Simulation summary

crystal & symmetry & method & volume [Å³/atom] \\
\hline
K2HgNpCl6 & R3 & r2SCAN+rVV10 & 35.4 \\
Cs₂Au₂Si & #15 & r2SCAN & 34.8 \\